DFT results

formula	case	method	remark	result
substrate-free HfO2 film 6 cation layers thick, cut parallel to the (001) plane of the monoclinic P21/c crystal	each face with 1 O exchanged for NH per 26 Å²	r2SCAN+rVV10	the same calculation in HSE06 missed its lab check; sensitive to the arrangement of H; the k-mesh can miss a band edge	bulk-referenced ionization potential (average of the two surfaces) 6.76 eV
slab model of the orthorhombic Pca21 ZrO2 (111) surface (free-standing, 2 cation layers)	polar c axis, 4 O replaced by 2 F apiece on each surface per 46 Å² cell, faces labeled by the as-cut polarization	r2SCAN+rVV10	not checked against measurements; the film left that phase as it relaxed, and what it became depends on the search; the phase may yet survive in DFT; the k-mesh can miss a band edge	ionization energy at the positive polar face 9.61 eV; ionization energy (IE) at the face with negative polarization charge 9.18 eV; E_ea (positively polarised face) 4.76 eV; P− surface electron affinity 4.34 eV; calculated bandgap energy (counting any surface states) 4.8 eV
unsupported 6-cation-layer Hf0.5Zr0.5O2 (100) slab cleaved from the centrosymmetric orthorhombic Pbcn phase	indices defined for lattice constants 4.9, 5.7, 5.2 Å, hafnium and zirconium occupying alternate planes, double-sided adsorption with 1 H2O per side in a 30 Å² cell	one-shot HSE06 on r2SCAN+rVV10 orbitals and geometries	this method missed its lab check; sensitive to the arrangement of H; the k-mesh can miss a band edge	bulk-referenced ionization potential (average of the two surfaces) 7.92 eV
8-cation-layer free-standing (11-20) slab of hexagonal wurtzite AlN (P63mc)	pristine surface	r2SCAN+rVV10	not checked against measurements; the k-mesh can miss a band edge	ionization energy averaged over both surfaces 6.08 eV; mean of the top- and bottom-surface EAs 2.44 eV; calculated bandgap energy (counting any surface states) 3.7 eV